Simulation summary

[BEEF-vdW on rev-vdW-DF2 geometries] bare Cu(111) surface, ordered monolayer of the thiol C11H24OS (R-SH → RS* + ½ H2, R = 11-hydroxyundecyl) (remark: this kind of calculation missed its lab check; without the metal adatoms that real thiolates bind): molecular areal density of lowest energy per molecule (candidates 3.64, 4.55 and 5.21) = 4.55 molecules/nm²
[rev-vdW-DF2] pristine (-111) facet of monoclinic-phase HfO2, ordered monolayer of the thiol C6H5F9S (R-SH → RS* + H*, R = 1H,1H,2H,2H-perfluorohexyl, H* on a surface anion) (remark: this kind of calculation missed its lab check; at one density or more, protons moved, so the layer isn't quite the equation's product): molecular surface concentration (2.29 or 3.44, whichever has the lower energy per molecule) = 2.29 molecules/nm²